Compound; Space group; Case; Functional; Energy difference ΔE with respect to the Im-3m ordered configuration [meV per atom]
intermetallic Mg3ScAg4; P4/mmm, #123; P4/mmm order with 50% unlike pairs; PET-MAD-S 1.6 (machine-learned potential); -27.69